DFT results

gas-phase bond cleavage in SiClI⁻ yielding SiCl + I⁻; ωB97M-V//ωB97X-D3(BJ) (remark: not checked against measurements); energy of dissociation at 0 K: 1.42 eV
gas-phase dissociation YCp3⁻ → YCp2 + Cp⁻; ωB97M-V//ωB97X-D3(BJ) (remark: not checked against measurements; more diffuse functions might bind the anion more); energy of dissociation at 0 K: 2.64 eV
XeF2 + F⁺ dissociation channel of isolated XeF3⁺; ωB97M-V//ωB97X-D3(BJ) (remark: not checked against measurements); energy of dissociation at 0 K: 6.81 eV
reaction RuCl2(CO)3⁺(g) → RuCl2(CO)2(g) + CO⁺(g); ωB97M-V//ωB97X-D3(BJ) (remark: not checked against measurements); energy of dissociation at 0 K: 6.17 eV
gas-phase dissociation ZnMe(CF3)⁺ → ZnMe⁺ + CF3; ωB97M-V//ωB97X-D3(BJ) (remark: not checked against measurements); energy of dissociation at 0 K: 0.77 eV
gas-phase bond cleavage in SiOCl2⁻ yielding SiCl2 + O⁻; ωB97M-V//ωB97X-D3(BJ) (remark: not checked against measurements); energy of dissociation at 0 K: 5.63 eV
CCl2I⁺ formation from gaseous CFCl2I⁺ by neutral loss of F; ωB97M-V//ωB97X-D3(BJ) (remark: not checked against measurements); energy of dissociation at 0 K: 2.36 eV
gas-phase dissociation SiCp⁺ → Si⁺ + Cp; ωB97M-V//ωB97X-D3(BJ) (remark: not checked against measurements); energy of dissociation at 0 K: 6.20 eV
the gas-phase dissociation SeO3⁺ → SeO2 + O⁺; ωB97M-V//ωB97X-D3(BJ) (remark: not checked against measurements); energy of dissociation at 0 K: 3.23 eV
MoOF + F⁺ dissociation channel of isolated MoOF2⁺; ωB97M-V//ωB97X-D3(BJ) (remark: not checked against measurements); energy of dissociation at 0 K: 13.40 eV
gas-phase dissociation MoEtCl4⁻ → MoEtCl3 + Cl⁻; ωB97M-V//ωB97X-D3(BJ) (remark: not checked against measurements); energy of dissociation at 0 K: 2.26 eV
gas-phase decomposition of the SeH(NCO)⁻ anion to NCO⁻ and neutral SeH; ωB97M-V//ωB97X-D3(BJ) (remark: not checked against measurements); energy of dissociation at 0 K: 0.49 eV